Computed values

| Crystal | Symmetry | Method | Result |
|---|---|---|---|
| SrAu3 | R-3m | r2SCAN | formation energy -0.6 eV/atom |
| RuPtNi2Al4 | P4mm | r²SCAN+rVV10 | density of states within about 0.2 eV of the Fermi level 0.377 states/eV per atom |